TiNb6Au [Amm2] was studied in r²SCAN, where its volume equals 17.7 Å³/atom.
HgRhPuO6 [P-31c] was studied in r²SCAN, where its field gradient Vzz (Rh) equals -2.98 ×10²¹ V/m², its field gradient's asymmetry (Rh) equals 0.00, its field gradient Vzz (O) equals -7.72 ×10²¹ V/m², its field gradient's asymmetry (O) equals 0.53, its quadrupole coupling size (O) equals 4.78 MHz and its highest NQR line (O) equals 1.36 MHz.
Na3Ba2PaS6 [C2/m] was studied in r2SCAN+rVV10 shifted to the HSE06 gap, where its onset of direct absorption at 1 per μm equals 3.57 eV, its computed onset above band gap equals 0.32 eV, its onset of direct absorption at 10 per μm equals 3.64 eV, its direct absorption at 589 nm equals 0.00 per μm and its efficiency of an ideal solar cell 0.5 μm thick by direct absorption equals 1.4 %.
Within r²SCAN, Y7Co6Sn23 [P-3m1] is found to have a mean Bader basin volume (Y) of 16.3 Å³, a mean Bader basin volume (Co) of 15.9 Å³ and a mean Bader basin volume (Sn) of 25.7 Å³.
BaIn(BF4)F2 [P1] was studied in r2SCAN shifted to the HSE06 gap, where its refractive index at long wavelengths equals 1.63, its electronic permittivity equals 2.64, its refractive index at 589 nm equals 1.66, its birefringence at long wavelengths equals 0.024, its birefringence at 589 nm equals 0.035 and its Abbe number equals 26.
Within r²SCAN, Ca2Cu3Ge5 [Ibam] is found to have a permittivity at 633 nm (ε1) of 1.0 and a permittivity at 633 nm (ε2) of 19.
Within r²SCAN, Y2Ir4ZnSi3 [P-4m2] is found to have a field gradient Vzz (Y) of 3.61 ×10²¹ V/m² and a field gradient's asymmetry (Y) of 0.17.
NpV2PoO8 [Cm] was studied in r2SCAN+U, where its mean Bader basin volume (Np) equals 17.3 Å³, its mean Bader basin volume (V) equals 8.4 Å³, its mean Bader basin volume (Po) equals 15.4 Å³ and its mean Bader basin volume (O) equals 15.3 Å³.
ScZr3Sn2 [P-4m2] was studied in r²SCAN, where its formation energy equals -0.53 eV/atom.
Within r²SCAN, LaIr5Si2 [Immm] is found to have a bulk modulus of 229 GPa.
Within r²SCAN, Ni4Cu [I4/m] is found to have a log moment slope with log volume of 0.91 and a hydrostatic bulk modulus of 206 GPa.
Cs2NaMnO4 [P2_1/m] was studied in HSE, where its computed least direct gap equals 3.60 eV.